silver metagermanate (001) (P2$_1$2$_1$2$_1$) covered by aluminum fluoride (10-14) (R-3c) was studied in r2SCAN+rVV10 with HSE06 band edges, where its VBM of AlF$_3$ relative to Ag$_2$GeO$_3$ equals -4.66 eV and its CBM of AlF$_3$ relative to Ag$_2$GeO$_3$ equals 4.85 eV.